When B replacing Si adjacent to F replacing O in hafnon (HfSiO4) (charge +1, spin 1/2, about Cs symmetry) is calculated with DD-PBE0 on HSE06 geometries, the N↑ − N↓ summed over all B atoms is -0.02 electrons, the N↑ − N↓ summed over all F atoms is 0.00 electrons, the N↑ − N↓ summed over all Hf atoms is -0.01 electrons, the N↑ − N↓ summed over all O atoms is 1.03 electrons and the N↑ − N↓ summed over all Si atoms is 0.00 electrons.
We ran PBEsol on HSE06 geometries on Cr replacing B in BN (space group F-43m) (charge +1, spin 1, about Td symmetry) and found that its N↑ − N↓ summed over all B atoms is 0.16 electrons, its N↑ − N↓ summed over all Cr atoms is 1.84 electrons and its N↑ − N↓ summed over all N atoms is 0.01 electrons.